[r²SCAN] ordered Rb1.5K0.5O (space group P-4m2, tetragonal): mh* (harmonic average over directions) = 3.320 mₑ
[LDA] TlSbCl6 (space group C2/m): mh* (harmonic average over directions) = 1.623 mₑ
[HSE] RbZnGaBr6 (space group P312) (remark: doubtful): mh* (harmonic average over directions) = 1.363 mₑ
[GGA-PBEsol] MgPdF6 (space group Fm-3m, cubic) (remark: doubtful): mh* (harmonic average over directions) = 3.147 mₑ
[mBEEF] Mg2SrO3 (space group P-3m1, trigonal): mh* (harmonic average over directions) = 0.918 mₑ
[rev-vdW-DF2] LaY2Tl3S3TeSe2 (space group Cm): mh* (harmonic average over directions) = 0.353 mₑ, alloy formation enthalpy from the Cm parent compounds La3Tl3S3TeSe2 and Y3Tl3S3TeSe2 = 7.063 meV per atom
[r²SCAN] RbCdP (space group P4/nmm): mh* (harmonic average over directions) = 0.527 mₑ
[GGA-PBEsol] CsGaNH (space group P3m1): mh* (harmonic average over directions) = 0.514 mₑ, VRH shear modulus G = 45.30 GPa, VRH-averaged elastic modulus E = 110.1 GPa, elastic stiffness coefficient c11 = 161.2 GPa, elastic stiffness coefficient c12 = 40.70 GPa
[GGA-PBEsol] KLiHgSe2 (space group I-4m2, tetragonal): mh* (harmonic average over directions) = 0.193 mₑ, VRH shear modulus G = 10.33 GPa, VRH-averaged elastic modulus E = 27.29 GPa, elastic stiffness coefficient c11 = 58.22 GPa, elastic stiffness coefficient c12 = 8.87 GPa
[HLE16] ordered AlP0.25As0.5Sb0.25 (space group R3m, rhombohedral): mh* (harmonic average over directions) = 0.317 mₑ
[GGA-PBEsol] PbAl2ZrO6 (space group P-3m1, trigonal): mh* (harmonic average over directions) = 1.430 mₑ, VRH shear modulus G = 59.47 GPa, VRH-averaged elastic modulus E = 159.0 GPa, elastic stiffness coefficient c11 = 201.7 GPa, elastic stiffness coefficient c12 = 113.6 GPa
[GGA-PBEsol] IrRh3P4S4 (space group R3, rhombohedral): mh* (harmonic average over directions) = 0.454 mₑ, VRH shear modulus G = 119.2 GPa, VRH-averaged elastic modulus E = 296.3 GPa, frequency of the highest optical mode at Γ in the computed cell = 461.5 cm-1, alloy formation enthalpy from the P213 parent compounds IrPS and RhPS = -0.338 meV per atom, Hill-averaged Poisson ratio = 0.243
[GGA-PBEsol] ordered Sc0.5In0.5N (space group P4/nmm, tetragonal): mh* (harmonic average over directions) = 0.486 mₑ, VRH shear modulus G = 122.0 GPa, VRH-averaged elastic modulus E = 302.7 GPa, elastic stiffness coefficient c11 = 373.9 GPa, elastic stiffness coefficient c12 = 80.69 GPa
[r²SCAN] Li3PO4 (space group I-42m, tetragonal) (remark: doubtful): mh* (harmonic average over directions) = 8.128 mₑ
[rVV10] Y2LuF3Br6 (space group C2/m) (remark: doubtful): mh* (harmonic average over directions) = 1.693 mₑ
[r²SCAN+rVV10] B7N2P4As (space group R3m): mh* (harmonic average over directions) = 0.319 mₑ